the RPA on the spins' coupling (on r2SCAN+U's orbitals) gives monoclinic Ga₂Mn₃O₈ (C2/m, #12) (remark: too small to rank the orders) an E_AFM − EFM (RPA) of -5 meV per magnetic atom.

the RPA on the spins' coupling (on r2SCAN+U's orbitals) predicts that rock-salt manganese(II) oxide (Fm3̄m, #225) has an E_AFM − EFM (RPA) of -69 meV per magnetic atom.

the RPA on the spins' coupling (on r2SCAN+U's orbitals) predicts that monoclinic CrLi₂F₆ (P2₁/c, #14) (remark: too small to rank the orders) has an E_AFM − EFM (RPA) of 0.0 meV per magnetic atom.

the RPA on the spins' coupling (on r2SCAN+U's orbitals) predicts that tetragonal CoBa₃O₅ (I4/mcm, #140) (remark: too small to rank the orders) has an E_AFM − EFM (RPA) of 0.0 meV per magnetic atom.

the RPA on the spins' coupling (on r2SCAN+U's orbitals) gives α-sodium ferrite (R3̄m, #166) (remark: too small to rank the orders) an E_AFM − EFM (RPA) of -1 meV per magnetic atom.

the RPA on the spins' coupling (on r2SCAN+U's orbitals) gives triclinic Fe₃MnBi₄O₁₂ (P1, #1) an E_AFM − EFM (RPA) of -108 meV per magnetic atom.

the RPA on the spins' coupling (on r2SCAN+U's orbitals) predicts that MgMnTe2 (P-4m2) has an E_AFM − EFM (RPA) of -27 meV per magnetic atom and a superexchange interaction via one bridging anion in the random-phase approximation of -6.8 meV.

the RPA on the spins' coupling (on r2SCAN+U's orbitals) predicts that V3Si2O8 (Cmce) has an E_AFM − EFM (RPA) of -110 meV per magnetic atom.